DFT results

According to DFT-r2SCAN, tetragonal intermetallic MnNi2Al5 (I4/mmm) has a Mn local moment of 3.07 μB and a Ni local moment of -0.05 μB.
According to r2SCAN+rVV10, monoclinic cesium rubidium plutonium chloride Cs2RbPuCl6 (P2_1/c) has a Pu local moment of 4.70 μB.
At the DFT-r2SCAN level, trigonal gadolinium platinum chromium oxide GdPtCrO6 (P-31c) shows a Gd local moment of 6.86 μB, a Pt local moment of -0.14 μB, a Cr local moment of 1.38 μB and an O local moment of -0.08 μB.
According to r2SCAN+rVV10, IrSe2Br12 (C2/m) has an Ir local moment of 0.50 μB.
According to DFT-r2SCAN, monoclinic intermetallic Sc8FeAl2 (C2/m) has a Fe local moment of 1.79 μB.
At the DFT-r2SCAN level, triclinic Ba2 H1 O6 Pu1 (P1) shows a Pu local moment of 1.07 μB.
At the r2SCAN+U+rVV10 level, V3SBr7 (Cm) shows a S local moment of -0.10 μB.
At the DFT-r2SCAN level, monoclinic potassium barium plutonium oxide KBa2PuO6 (P2_1/c) shows a Pu local moment of 1.17 μB.